{"compound": "Ga dangling bond back-bonded to three N atoms near the interface of Si3N4 on the polar faces of Al0.25Ga0.75N", "system": "0.6 Å into the Al0.25Ga0.75N from interface 1, the metal face, (0001), of Al0.25Ga0.75N against Si3N4, total charge 0, reaction: Ga-H → bare Ga + H on a nearby anion", "method": "HISS", "remark": "one path at one site in one model; the products have a lower arrangement; not checked against measurements", "ΔE_rxn [eV]": 1.87}
{"compound": "N vacancy in the near-interface region of SiO2 on polar-face GaN", "system": "0.7 Å into the GaN from interface 2, the N face, (000-1), of GaN against SiO2, total charge +1, reaction: among the atoms of the N vacancy + H2, a step that breaks Ga-H and Si-H and forms Ga-H and Si-H", "method": "HISS", "remark": "one path at one site in one model; the products have a lower arrangement; not checked against measurements", "ΔE_rxn [eV]": 0.57}